First-principles data

Crystal	Space group	System	Method	Remark	Result
trigonal In2Ga4PAs5	#156	-	r2SCAN	-	formation energy per atom -0.40 eV per atom
TaTiRu2	P4/mmm	-	HSE06	-	electronic DOS in a window of about ±0.4 eV centered on the Fermi energy 0.706 states/eV per atom
monoclinic AlGaSeSTe	#9	-	SevenNet-0 (machine-learned potential)	-	volume per atom 28.6 Å^3/atom
MgZnMo2O8	P2	-	PBEsol	-	ΔH_mix relative to ZnMoO4 (P2/c) and MgMoO4 (P2/c) -0.615 meV atom⁻¹
monoclinic Pt2S3Se	#11	isolated sheet, 1-layer	sX-LDA	doubtful: this k-mesh is coarse for a metal	E_vac − E_CBM 4.77 eV
monoclinic Bi2Sb2Se3Te3	#12	neutral Se_i defect, vs. pure elements, 30 atoms/cell	r2SCAN+rVV10	doubtful: it includes the strain energy of another functional's geometry	formation energy E_f 1.32 eV
(010)-oriented orthorhombic FePt3Cu2 surface	#65	11.7 Å thick film	PBEsol	-	electronic DOS in a window of about ±0.2 eV centered on the Fermi energy 0.651 states/eV per atom; spin polarisation of the electronic states near the Fermi level -33.68 %; largest on-site spin moment 3.303 μB
tetragonal SrPdSn3	#107	Zr_Sr defect, substitution level 1/5	r2SCAN	-	a 4.816 Å; cell length c 11.29 Å; average nearest-neighbor distance at the 17-coordinate dopant site 3.762 Å; ΔV_atom/V_atom -0.639 %
GeSi3	Pmmn	(001) surface, 5.5 Å film, hydrogen-capped	HSE12	-	E_vac − E_CBM 2.85 eV
trigonal platinum ditelluride (PtTe2)	#164	Ga_Pt defect, substitution level 1/9	PBEsol	-	energy of substitution 0.74 eV
P2-NaCoO2	P63/mmc	-	r2SCAN+rVV10	-	theoretical bandgap energy 1.73 eV
(001)-oriented cubic MgV4S8 surface	#216	14.6 Å thick film	HLE16	-	E_vac − E_CBM 7.40 eV
cubic ZrPtCuAl	#216	-	PET-OMAD-S (machine-learned potential)	without LO-TO splitting	highest optical phonon frequency at Γ 248 cm^-1
rhombohedral Ti2Hf2MoC5	#166	neutral B_i defect, vs. pure elements, 40 atoms/cell	optB88-vdW	doubtful: it includes the strain energy of another functional's geometry	formation energy E_f 2.54 eV
rhombohedral Fe5Co2Ni	#160	Al_Fe defect (site 2 of 5), substitution level 1/20	r2SCAN+rVV10	-	electronic DOS in a window of about ±0.4 eV centered on the Fermi energy 0.637 states/eV per atom; spin polarisation of the electronic states near the Fermi level -54.41 %; net spin magnetisation per cell 70.58 μB; largest on-site spin moment 3.013 μB
trigonal In6N5As	#156	neutral V_N defect (site 3 of 5), vs. pure elements, 36 atoms/cell	PBEsol	-	formation energy E_f 1.66 eV
NaAlSn2O6	R3	-	r2SCAN	-	volume per atom 11.2 Å^3/atom
Ga2AlP3	Cm	neutral Al interstitial, 36-atom cell, from the pure elements	PBEsol	-	formation energy E_f 3.50 eV
(100)-oriented tetragonal AlBN2 surface	#115	4.2 Å thick film	LAK	doubtful: it includes the strain energy of another functional's geometry	surface energy γ 2.41 J m-2
rhombohedral Ga2Al5Sb7	#160	neutral V_Al defect (site 4 of 5), supercell size: 42 atoms	PBEsol	doubtful	theoretical widest gap in the density of states around EF 0.239 eV
Ti2Ag	I4/mmm	Ru substituting for Ag, 1 in 9	PET-OMAD-S (machine-learned potential)	-	energy of substitution -0.29 eV
orthorhombic Rb2SnTe5	#69	As_Te defect (6-fold site), substitution level 1/20	r2SCAN+D3(BJ)-ATM	-	net spin magnetisation per cell 1 μB; largest on-site spin moment 0.335 μB
tetragonal Ir4Co5	#139	-	r2SCAN	-	magnetic moment 1.12 μB per atom
LaRh4Ge2	P42/mnm	-	HSE06	-	electronic DOS in a window of about ±0.4 eV centered on the Fermi energy 0.482 states/eV per atom